Simulation summary

According to Meep, on r2SCAN+U with the gap of HSE06, monoclinic Fe3 Li2 O8 W1 (C2, No. 5) has a WGP ER (λ = 248 nm) of 18.1 dB and a WGP transmission T (λ = 248 nm) of 56 %.
At the Meep, on r2SCAN level, GdV6Sn6 (P6/mmm) shows a WGP ER (λ = 248 nm) of 33.2 dB and a WGP transmission T (λ = 248 nm) of 48 %.
At the Meep, on r2SCAN level, rhombohedral O12 Sb1 Sc6 (R-3, No. 148) shows a WGP ER (λ = 248 nm) of 1.8 dB and a WGP transmission T (λ = 248 nm) of 94 %.
At the Meep, on r2SCAN+U level, tetragonal CuCo2O4 (copper cobaltite) (I4_1/amd, No. 141) (gap: own, wavelength: 248, period: 100, width: 30, height: 150) shows a WGP ER (λ = 248 nm) of 23.6 dB and a WGP transmission T (λ = 248 nm) of 46 %.
At the Meep, on r2SCAN level, MnZn2 (I41/amd) shows a WGP ER (λ = 248 nm) of 27.3 dB and a WGP transmission T (λ = 248 nm) of 47 %.
At the Meep, on r2SCAN with the gap of HSE06 level, monoclinic Ba2 O13 Ti6 (C2/m, No. 12) shows a WGP ER (λ = 248 nm) of 11.1 dB and a WGP transmission T (λ = 248 nm) of 67 %.
At the Meep, on r2SCAN+U with the gap of HSE06 level, Mg2MnWO6 (R3) shows a WGP ER (λ = 248 nm) of 8.3 dB and a WGP transmission T (λ = 248 nm) of 74 %.
At the Meep, on r2SCAN level, cubic Mn (manganese metal) (Im-3m, No. 229) shows a WGP ER (λ = 248 nm) of 29.6 dB and a WGP transmission T (λ = 248 nm) of 51 %.
According to Meep, on r2SCAN+rVV10, trigonal La3 S1 Sb2 (P-3m1, No. 164) has a WGP ER (λ = 248 nm) of 32.0 dB and a WGP transmission T (λ = 248 nm) of 44 %.
According to Meep, on r2SCAN, LaCu (Pnma) has a WGP ER (λ = 248 nm) of 19.7 dB and a WGP transmission T (λ = 248 nm) of 45 %.
According to Meep, on r2SCAN, cubic Ga1 Gd3 O1 (Pm-3m, No. 221) has a WGP ER (λ = 248 nm) of 22.6 dB and a WGP transmission T (λ = 248 nm) of 44 %.
According to Meep, on PBEsol, tetragonal As2 Pd2 Sr1 (I4/mmm, No. 139) (gap: HSE06, wavelength: 248, period: 100, width: 30, height: 150) has a WGP ER (λ = 248 nm) of 28.0 dB and a WGP transmission T (λ = 248 nm) of 45 %.
At the Meep, on r2SCAN level, orthorhombic Co1 Sn6 Y2 (Cmmm, No. 65) shows a WGP ER (λ = 248 nm) of 25.3 dB and a WGP transmission T (λ = 248 nm) of 50 %.
At the Meep, on r2SCAN+rVV10 level, simple cubic arsenic shows a WGP ER (λ = 248 nm) of 10.6 dB and a WGP transmission T (λ = 248 nm) of 42 %.
According to Meep, on r2SCAN, tetragonal Al1 Cr1 Pt6 (P4/mmm, No. 123) has a WGP ER (λ = 248 nm) of 22.1 dB and a WGP transmission T (λ = 248 nm) of 46 %.
According to Meep, on r2SCAN, tetragonal As1 Cu3 O4 (I-42m, No. 121) has a WGP ER (λ = 248 nm) of 9.5 dB and a WGP transmission T (λ = 248 nm) of 61 %.
According to Meep, on r2SCAN+U+rVV10 with the gap of HSE06, tetragonal Ba2 Br1 Fe1 O3 (P4/nmm, No. 129) has a WGP ER (λ = 248 nm) of 13.6 dB and a WGP transmission T (λ = 248 nm) of 62 %.
According to Meep, on r2SCAN, ScZrOs2 (Fm-3m) has a WGP ER (λ = 248 nm) of 33.0 dB and a WGP transmission T (λ = 248 nm) of 53 %.
At the Meep, on r2SCAN level, Mn2Ru4GaGe (R-3m) shows a WGP ER (λ = 248 nm) of 25.1 dB and a WGP transmission T (λ = 248 nm) of 50 %.
At the Meep, on r2SCAN level, hexagonal B1 Co4 Tb1 (P6/mmm, No. 191) shows a WGP ER (λ = 248 nm) of 23.5 dB and a WGP transmission T (λ = 248 nm) of 44 %.
According to Meep, on r2SCAN with the gap of HSE06, monoclinic Li1 Mn3 O6 (C2/m, No. 12) has a WGP ER (λ = 248 nm) of 24.2 dB and a WGP transmission T (λ = 248 nm) of 43 %.
According to Meep, on r2SCAN, MnNi2 (I41/amd) has a WGP ER (λ = 248 nm) of 23.3 dB and a WGP transmission T (λ = 248 nm) of 46 %.
According to Meep, on r2SCAN, hexagonal Mg1 Pr1 Tl1 (P-62m, No. 189) has a WGP ER (λ = 248 nm) of 22.6 dB and a WGP transmission T (λ = 248 nm) of 48 %.
According to Meep, on r2SCAN, hexagonal Ac1 In5 (P6/mmm, No. 191) has a WGP ER (λ = 248 nm) of 17.8 dB and a WGP transmission T (λ = 248 nm) of 50 %.
According to Meep, on r2SCAN, cubic Pt6 Sc1 Sn1 (Fm-3m, No. 225) has a WGP ER (λ = 248 nm) of 24.0 dB and a WGP transmission T (λ = 248 nm) of 47 %.
At the Meep, on r2SCAN with the gap of HSE06 level, tetragonal Ba3 Fe2 O6 (I4/mmm, No. 139) shows a WGP ER (λ = 248 nm) of 18.8 dB and a WGP transmission T (λ = 248 nm) of 47 %.
According to Meep, on r2SCAN+rVV10, AgAsSe2 (R-3m) has a WGP ER (λ = 248 nm) of 14.8 dB and a WGP transmission T (λ = 248 nm) of 47 %.
At the Meep, on r2SCAN with the gap of VASP's G0W0@r2SCAN level, SrRuO4 (I41/a) (gap: G0W0, wavelength: 248, period: 100, width: 30, height: 150) shows a WGP ER (λ = 248 nm) of 25.6 dB and a WGP transmission T (λ = 248 nm) of 49 %.
According to Meep, on r2SCAN, orthorhombic In5 La1 (Immm, No. 71) has a WGP ER (λ = 248 nm) of 18.1 dB and a WGP transmission T (λ = 248 nm) of 49 %.
At the Meep, on r2SCAN+U with the gap of HSE06 level, CuMnO2 (C2/m) shows a WGP ER (λ = 248 nm) of 24.4 dB and a WGP transmission T (λ = 248 nm) of 49 %.
At the Meep, on r2SCAN level, ScZnIn (P-62m) shows a WGP ER (λ = 248 nm) of 26.0 dB and a WGP transmission T (λ = 248 nm) of 54 %.
According to Meep, on r2SCAN+U with the gap of HSE06, FeSbO4 (I41md) has a WGP ER (λ = 248 nm) of 19.8 dB and a WGP transmission T (λ = 248 nm) of 54 %.